Computed values

Calculations on the surface step TiI4* + H* → TiI3* + HI* on the Al-terminated Al3Ti(110) surface carrying 17.1 preadsorbed H per nm² (1.4 nm² of surface per periodic cell) with rev-vdW-DF2 (remark: this method missed its lab check on clean surfaces' barriers; the surface itself rearranges; the layer rearranges into a higher form than its reference, and a lower one may exist; close to its periodic image, so may depend on the cell's size; the search may have missed a lower arrangement of the layer; the clean surface's value is doubtful) yield a transition-state destabilization relative to the clean surface, both energies referenced to the gas (positive = less stable) of 0.76 eV.
Calculations on the reaction Ti(CH3CH(CH3)O)4* → Ti(CH3CH(CH3)O)3* + CH3CH(CH3)O* on Si-terminated C54-TiSi2(111) precovered with 7.7 CH3 per nm² (1.82 nm² of surface per periodic cell) with r²SCAN+rVV10//rev-vdW-DF2 (remark: the same calculation in rev-vdW-DF2 missed its lab check on clean surfaces' barriers; the surface itself rearranges; the layer rearranges into a higher form than its reference, and a lower one may exist; a lower path, on which other bonds change too, may exist; it binds differently on the clean surface) yield a transition-state destabilization relative to the clean surface, both energies referenced to the gas (positive = less stable) of 2.58 eV.